[PET-OMat-S (machine-learned potential)] löllingite-type RuAs2(010) surface, d_slab = 9.3 Å: surface energy γ = 1.2 J/m²
[PBE+D3(BJ)] MgSn2O3 in C2/m: average interlayer distance d = 4.664 Å